DFT results

trigonal ordered InAs0.5Sb0.5 (P3m1, trigonal) (at 1.5 GPa) was studied in r2SCAN (remark: without LO-TO splitting), where its highest Γ-point phonon frequency equals 212 cm^-1.